- PbB2Se4 (I422): GW (G0W0 from r2SCAN) calculated E<sub>g</sub> (direct) 2.344 eV
- MnCo<sub>3</sub>Al<sub>4</sub> (P4/mmm, tetragonal): PBEsol lowest ω<sub>opt</sub>(Γ) (< 0 if imaginary) 132.9 cm⁻¹
- CaAgSb (Pnma, orthorhombic): LDA (remark: doubtful: it includes the strain energy of another functional's geometry) E<sub>form</sub> -0.8 eV per atom
- CuPtSb (Cmce, orthorhombic), (010) slab, 12.0 Å film: r2SCAN+D3(BJ) vacuum work function 4.8 eV
- MgCoZn<sub>12</sub> (C2/m, monoclinic): r²SCAN cell volume per atom 14 Å3/atom
- Sc<sub>5</sub>CO<sub>5</sub> (C2/m, monoclinic), (100) slab, 4.7 Å film: r²SCAN surface energy 2.7 J/m2
- SrFeO2Cl (C2/m), (110) surface, 10.8 Å film: HSE12s (remark: not the ground state) CBM depth below vacuum 2.4 eV
- Mg<sub>2</sub>TaPd<sub>9</sub> (P4/mmm, tetragonal): rev-vdW-DF2 density of states N(E) averaged over approximately E<sub>F</sub> ± 0.4 eV 0.703 states/eV per atom
- NiCu<sub>2</sub> (P-3m1, trigonal), (10-11) slab, 10.2 Å film: r²SCAN density of states N(E) averaged over approximately E<sub>F</sub> ± 0.2 eV 0.650 states/eV per atom
- SrBi<sub>2</sub>O<sub>4</sub> (C2/m, monoclinic), Na-for-Bi substitution (site 2 of 2), 1 in 8: optPBE-vdW (remark: doubtful: it includes the strain energy of another functional's geometry) substitution energy 2.5 eV
- Ba3Al2Sn2, (100) film, about 11 Å thick, with In for the outermost Al: HSE06 calculated band gap 0.0 eV
- Cu<sub>2</sub>MoSe<sub>4</sub> (P-42m, tetragonal), 2D form, 1 layer: PBEsol+DMFT calculated band gap 1.1 eV
- La2Cu2GeSn (P-6m2): PET-MAD-S 1.6 (machine-learned potential) cell volume per atom 24 Å3/atom
- Ga<sub>2</sub>AlPAs<sub>2</sub> (Imm2, orthorhombic), (010) slab, 5.9 Å film: LDA calculated band gap 0.4 eV
- Nb<sub>3</sub>WMn<sub>8</sub> (P3m1, trigonal), neutral Mn vacancy (site 3 of 4), 36-atom cell, from the pure elements: HSE06 (remark: doubtful: it includes the strain energy of another functional's geometry) formation enthalpy -0.1 eV
- Sc2Pt8As (P4/mmm), P substituting for As, 1 in 4: PBEsol substitution energy -0.7 eV
- MoPd3 (R-3m): r²SCAN density of states N(E) averaged over approximately E<sub>F</sub> ± 0.2 eV 0.982 states/eV per atom, average electron speed at the Fermi level 4.079 10⁵ m/s
- CoPd<sub>4</sub>Al<sub>5</sub> (P4/mmm, tetragonal), (110) slab, 6.3 Å film: PBEsol density of states N(E) averaged over approximately E<sub>F</sub> ± 0.2 eV 0.455 states/eV per atom, spin polarization near the Fermi level -7.79 %, largest single-site spin moment (m<sub>max</sub>) 0.267 μB
- FrNaH2 (P4/nmm), (100) surface, 4.5 Å film: PBEsol CBM depth below vacuum 0.9 eV
- Hf<sub>2</sub>TaS<sub>4</sub>Se<sub>2</sub> (C2/m, monoclinic), 2D form, 3 layers: r2SCAN+D3(BJ) average nearest-neighbor distance ⟨d<sub>NN</sub>⟩ 2.526 Å, vertical distance between the top and bottom atoms 15.37 Å, average interlayer spacing 6.052 Å
- D022 titanium trialuminide, Ta-for-Ti substitution, 1 in 9: vdW-DF-cx density of states N(E) averaged over approximately E<sub>F</sub> ± 0.4 eV 0.422 states/eV per atom
- stannic oxide (SnO<sub>2</sub>) (Pnma, orthorhombic), (001) slab, 5.6 Å film: PBEsol surface energy 0.8 J/m2
- Sr<sub>3</sub>MgIn (Cmcm, orthorhombic): SevenNet-l3i5 (machine-learned potential) lowest ω<sub>opt</sub>(Γ) (< 0 if imaginary) 29.43 cm⁻¹
- Cs<sub>2</sub>CrF<sub>6</sub>, (110) thin film, about 13 Å thick, with H for the outermost F: r²SCAN (remark: doubtful: the gap is so narrow that the bands may be crossed or inverted) calculated band gap 0.1 eV
- FeIrGa (P-62m, hexagonal), neutral Fe vacancy, 27-atom cell: r²SCAN average nearest-neighbor outward relaxation at the defect site -0.028 Å, greatest distance moved by any host atom 0.176 Å
- MgZn2Se3 (I-4m2), (100) surface, 8.1 Å film: PBEsol CBM depth below vacuum 3.8 eV
- rubidium hexabromotellurate (Rb<sub>2</sub>TeBr<sub>6</sub>) (I4/m, tetragonal), Se-for-Br substitution (1-fold site), 1 in 24: PBEsol substitution energy 2.3 eV
- Cs3AlGa2Bi3H3 (R3): HSE06 reciprocal of the direction-averaged inverse hole effective mass 0.080 m0, mixing energy relative to CsGaBiH and CsAlBiH in the P3m1 structure 1.316 meV/atom
- KScSeTe (R3m, rhombohedral): PBEsol reciprocal of the direction-averaged inverse hole effective mass 0.299 m0, Voigt–Reuss–Hill shear modulus 23.42 GPa, VRH-averaged elastic modulus E 58.30 GPa, C<sub>11</sub> 73.05 GPa, C<sub>12</sub> 20.49 GPa
- MoAl (P4/nmm, tetragonal): PBEsol+DMFT largest long-lived d-shell local moment in the paramagnetic state 0.073 μB, max. instantaneous d moment 1.738 μB, quasiparticle mass renormalization 1.084
- Nb2PtGa3 (P63/mmc): r2SCAN+rVV10 density of states N(E) averaged over approximately E<sub>F</sub> ± 0.4 eV 0.346 states/eV per atom
- K<sub>2</sub>NiO<sub>2</sub> (I4/mmm, tetragonal), (110) slab, 8.3 Å film: HSE06 average nearest-neighbor distance ⟨d<sub>NN</sub>⟩ 2.090 Å, film thickness measured between the outermost atomic centers 5.659 Å, minimum distance between any two atoms 1.690 Å